According to r²SCAN on r²SCAN+rVV10 geometries, a C atom (bonded to 3 H and C) of gaseous dicarbonyl(cyclopentadienyl)(ethyl)ruthenium (RuCpEt(CO)2) (isolated molecule) has a ground-state Bader charge of C of 0.09 e and a q_Bader(C) with the core hole (hole charge included) of -1.09 e.
At the r²SCAN + harmonic transition-state theory level, V_O near the interfaces of SiO2 on the two polar faces of 4H-SiC (5.2 Å into the amorphous SiO2 from interface 1, the Si face, (0001), of 4H-SiC against SiO2, total charge 0, reaction: Si-Si + HF → Si-F + H-Si) (remark: one path at one site in one model; only H's modes are counted, with one too many at the saddle; no tunnelling; not checked against measurements) shows a forward H/D kinetic isotope effect at 125 °C of 2.6, a forward H/D kinetic isotope effect at 400 °C of 1.7, a hydrogen/deuterium rate ratio of the back reaction at 125 °C of 1.7 and a hydrogen/deuterium rate ratio of the back reaction at 400 °C of 1.3.
According to RPBE//r²SCAN+rVV10, the removal of one surface atom as GeBr2(g) on Br adsorbed on clean Ge(100)-p(2×2) with tilted dimers, 1.6 atoms/nm² (1.28 nm² cell) (remark: not checked against measurements; an upper bound) has a lowest removal energy found among the sites, with any ligands supplied by the surface of 2.28 eV.
According to r²SCAN-D4//ωB97X-D3(BJ), the OH⁺ + AlH(OH) + 2e⁻ fragmentation channel of gas-phase AlH(OH)2 under electron impact (remark: not checked against measurements) has a thermochemical threshold E_th(0 K) of 18.32 eV.
At the PBEsol on HSE06 geometries level, the point defect Cu_Si in quartz (silica) (P3221, trigonal) (charge 0, spin 3/2, about C2 symmetry, nucleus: Si with 4 O at 1.61 to 1.63 Å, 3.11 Å from the atom with the most spin, mean of 2 alike, the lower in isotropic coupling's size of 2 such) (remark: the isotropic part lacks core polarization) shows an isotropic hyperfine interaction with the ²⁹Si nucleus of -1.43 MHz and a ²⁹Si dipolar hyperfine coupling T (A∥ = a_iso + 2T) of -0.86 MHz.
At the r²SCAN level, a Zn atom (bonded to 4 O; 2.60 Å from the defect) at an O vacancy holding one H (charge +1; as H on metal; the missing O was bonded to 2 In and 2 Zn; nearest metals Zn at 1.8 Å, In at 2.1 Å, In at 2.5 Å, Zn at 2.6 Å and In at 3.1 Å) in amorphous In-Ga-Zn oxide (In:Ga:Zn = 3:1:2) (remark: not checked against measurements; a learned potential made the glass; without the cell's charged background, about 0.2 eV higher per unit of positive charge; with the core hole its sign may differ) shows an initial-state Zn 1s binding energy relative to the average for zinc in the defect-free film of 0.44 eV and a change in the atom's initial-state Zn 1s binding energy on introducing the defect of 0.21 eV.
At the HSE06 on r²SCAN geometries level, an O atom (bonded to 2 Ga and 1 Zn; 2.81 Å from the defect) at interstitial H (charge -1; as H on metal; nearest metals Ga at 1.6 Å, Zn at 3.1 Å, Zn at 3.2 Å, Ga at 3.2 Å and Zn at 3.3 Å) in amorphous InGaZnO4 with a low mass density of 5.24 g cm⁻³ (remark: such values missed their lab check; a learned potential made the glass; usually not the lowest form at this charge) shows a ¹⁷O C_Q of 5.84 MHz.
According to rev-vdW-DF2, CH3NH2 adsorbed on Si-terminated TiSi(210) (axes b < c < a) (remark: this method missed its lab check) has an adsorption energy ΔE_ads (exothermic negative) of -1.38 eV and an E_form (ref. CH4(g), NH3(g), H2(g)) of -0.34 eV.
At the transition-state theory on optB88-vdW//r²SCAN+rVV10 (no better than guessing on published processes) level, the initial uptake of (ethylcyclopentadienyl)(pyrrolyl)ruthenium with no inhibitor on bare ruthenium(0001) versus amorphous TiO2, OH coverage 4.1 nm⁻² (precursor at 10 Pa) (remark: r2SCAN+rVV10 missed its lab check on sticking probabilities; first steps on ideal surfaces, not a film's selectivity; one patch of a glass that a learned potential made; this approach missed its lab check on selectivity; uptake on Ru(0001) may be too high) shows an orders of magnitude by which uptake on Ru(0001) is faster than on TiO2 at 150 °C of 0.0, an orders of magnitude by which uptake on Ru(0001) is faster than on TiO2 at 250 °C of 0.0 and an orders of magnitude by which uptake on Ru(0001) is faster than on TiO2 at 350 °C of 0.0.
At the optB88-vdW//rev-vdW-DF2 level, the reaction Ru(C2H5)Cp(CO)2* → Ru(C2H5)Cp(CO)* + CO* on Ru(0001) precovered with 5.0 C2H5 per nm² (1.59 nm² cell) (remark: the same calculation in rev-vdW-DF2 missed its lab check on clean surfaces' barriers; the layer rearranges into a higher form than its reference, and a lower one may exist; the search may have missed a lower arrangement of the layer; it binds differently on the clean surface) shows a coverage-induced shift of the transition-state energy from its clean-surface value, both relative to the gas phase of 1.94 eV.
At the PBE0-D3(BJ)//ωB97X-D3(BJ) level, the gas-phase ligand exchange TiF4 + AlH3 → TiHF3 + AlH2F (remark: not checked against measurements) shows an enthalpy of the singlet transition state for step 2 of 2 relative to the separated reactants at 298 K of -65.5 kJ mol⁻¹.
At the PBEsol ΔSCF on r²SCAN+rVV10 geometries level, an F atom (bonded to Si of the surface) of reacted hexafluorobutadiene (split into C4F5 (on Si) and F (on Si)) on H-covered Si(100)-p(2×1) with all dimers doubly occupied (one H per dimer Si) (coverage 0.85 per nm²) (remark: its lab check passed, but had no case like this; other products may be lower) shows a F 1s core ionization energy (relative to the vacuum level of the surface with no adsorbate, calibrated using one experimental peak) of 690.41 eV.
At the rev-vdW-DF2 level, hexafluorobutadiene adsorbed on bare cubic TaN(100), distorted (coverage 0.65 per nm², intact) (remark: the thin slab distorts; the surface is metastable, as it has a lower form; at best metastable, as a reacted form is lower in r2SCAN+rVV10) shows a shortest C(adsorbate)-Ta(surface) bond length of 2.28 angstrom.
According to DD-PBE0, interstitial Cl in amorphous In-Ga-Zn-O with an In:Ga:Zn atomic ratio of 10:1:1 (mean over sites, Fermi level at the conduction band minimum, against ½Cl2) (remark: a learned potential made the glass; not checked against measurements) has a ΔE_f (charge -1) of -0.82 eV.
At the CCSD(T)//PBE0-D3(BJ) level, the gas-phase reaction TeH(NEtMe) → TeH(NHMe) + C2H4 (remark: not checked against measurements) shows a ΔH‡ (298 K), one step of 261.0 kJ mol⁻¹.
At the scalar-relativistic LDA level, an isolated neutral Cu–Kr atom pair (lowest electronic state found, head-on collision, by centre-of-mass energy) (remark: not checked against measurements) shows a r_min at 1000 eV of 0.587 angstrom and a r_min at 3000 eV of 0.4084 angstrom.